According to RPBE, a single Pt adatom on Ru(10-10) (remark: the same calculation in r2SCAN+rVV10 missed its lab check on barriers; the slab's magnetism may be an artefact) has a hopping diffusion barrier in the easiest direction of 0.403 eV, a hopping diffusion barrier in the second easiest direction of 0.992 eV and a barrier for exchange with a surface atom of 1.846 eV. According to DFT (PBEsol), the band of the As-H stretch of AsH2 bonded to Si (the lower in wavenumber of 2 such; one mode per cell) at the reacting site after the step AsH3(g) → AsH2* + H* (at the two atoms of one dimer (bare Si and bare C)) on clean 2×1-reconstructed Si(001) surface (lateral cell size 2.4 nm²) (remark: not checked against measurements; the product may have lower forms) has an infrared intensity (per cell, field normal to the surface) of 2.9 km/mol. According to optB86b-vdW on r²SCAN geometries, substitutional Cd on the Ru site in ruthenium monosilicide (RuSi) (Pm-3m) (remark: not checked against measurements; may not be converged with the cell's size) has a solution energy (against bulk Cd and bulk Ru) of 4.58 eV. According to r²SCAN+rVV10, the reaction N-Zr(NMe2)3* + N2H4 → N-Zr(NMe2)2(NHNH2)* + HNMe2 (co-reactant's ligand exchange; following N-H* + Zr(NMe2)4 → N-Zr(NMe2)3* + HNMe2; the grafted Zr is bonded to one NH and one NH2 of the surface) on (0001) surface of β-Si3N4 covered with NH2 (6.0 nm⁻²) and NH (6.0 nm⁻²) (periodic cell with a 1.50 nm² cross section) (remark: charges from the smooth valence density) has a Bader charge of the reacting Zr atom at the transition state of 2.41 e and a Bader charge of the reacting H atom at the transition state of 0.49 e.